At the r²SCAN level, lutetium(III) selenide (C2/c, monoclinic) (remark: without LO-TO splitting) shows an ω_max(Γ) of 201 1/cm. At the GGA-PBEsol level, Al2PAs (R3m, rhombohedral) (biaxially strained by +1.5% in the (0001) plane) shows an average volume per atom of 22.1 Å^3/atom. According to PBEsol+DMFT, chromium(III) selenide (R-3c, rhombohedral) has a largest local d moment surviving at long times in the paramagnet of 3.227 μ_B and a highest instantaneous on-site magnetic moment of the d electrons of 3.454 μ_B. According to AM05, Ga2Al2P3Sb (R3m) (on the lattice of Ga2Al2P3As) (remark: doubtful: the gap is so narrow that the bands may be crossed or inverted) has a calculated minimum direct energy gap of 0.060 eV. According to r²SCAN+D4, CsClF2 (R-3m, rhombohedral) (remark: doubtful) has a harmonic mean of the directional hole effective masses of 4.212 m_0. According to HSE12+SOC, BiMgCa (I4/mmm, tetragonal) has an average volume per atom of 28.3 Å^3/atom. According to r²SCAN, VTaHf2C4 (Cmmm, orthorhombic) (at the lattice parameters of Hf2TaNbC4) has an average nearest-neighbor distance of 2.267 Å and a ⟨dNN⟩ (V site, 6-fold coordination) of 2.264 Å. At the HSE level, Ca4Po3S (Pm-3m, cubic) shows a calculated minimum direct energy gap of 2.337 eV. At the rev-vdW-DF2 level, SnLiAs (R-3m, rhombohedral) (remark: without LO-TO splitting) shows an ω_max(Γ) of 333 1/cm. According to HSE06+D3, AgCaSeCl (R-3m, rhombohedral) has an average volume per atom of 24.7 Å^3/atom. At the SOGGA11 level, AlInZr4 (P-6m2, hexagonal) shows a formation enthalpy of -0.31 eV/atom. At the GGA-PBEsol level, Al3Ga2P2N3 (R3m, rhombohedral) shows a frequency of the lowest Γ-point optical mode (negative values denote imaginary frequencies) of 63.99 1/cm.